Calculated properties

Within DD-PBE0 on HSE06 geometries, Al on C's site next to O on C's site in C (space group Fd-3m) (charge -2, spin 1/2, about C1 symmetry, nucleus: C with 1 O at 1.29 Å and 3 C at 1.50 to 1.53 Å, 3.0 Å from the atom with the most spin) is found to have an isotropic ¹³C hyperfine coupling a of 26.1 MHz, an axial ¹³C hyperfine coupling b (A∥ = a + 2b) of 4.38 MHz and a net spin on the atom (in its Voronoi cell) of 0.028 electrons.

A boron atom occupying a silicon lattice site paired with a magnesium atom occupying a silicon lattice site in 4H-silicon carbide (space group P63mc) (4H polytype, charge -2, spin 1/2, on the quasi-cubic site of Si and the quasi-cubic site of Si, about C1 symmetry, nucleus: C with 1 B at 1.67 Å, 2 Si at 1.87 to 1.88 Å and 1 Mg at 2.20 Å, with the most spin) was studied in HSE06, where its isotropic ¹³C hyperfine coupling a equals 58.2 MHz, its axial ¹³C hyperfine coupling b (A∥ = a + 2b) equals 54.8 MHz, its net spin on the atom (in its Voronoi cell) equals 0.584 electrons, its net s spin on the atom (in its PAW sphere) equals 0.019 electrons and its net p spin on the atom (in its PAW sphere) equals 0.308 electrons.